{"formula": "antipolar orthorhombic Pbca HfO2 with cation fractions of 3.12% yttrium and 3.12% tantalum", "case": "relaxed lattice parameters and positions (zero stress), one Hf30YTaO64 SQS, no configurational averaging", "xc": "r2SCAN+rVV10", "cell volume divided by the number of cation sites [Å³]": 32.97}
{"formula": "slab of Si(100)-(2×1) with the dimer atoms capped by one OH each along one side of the row and one H each along the other, and 3.4 OH per nm² subsequently exchanged for F", "case": "recoil ejection of F from the surface, outermost F coordinated to 1 Si of the surface, kicked straight out along the normal, lateral cell area 1.18 nm², 0 K", "xc": "RPBE on r2SCAN geometries", "remark": "the same calculation in r2SCAN missed its lab check on differences between elements' cohesive energies", "single-point removal energy of neutral F with no geometry optimization [eV]": 5.58}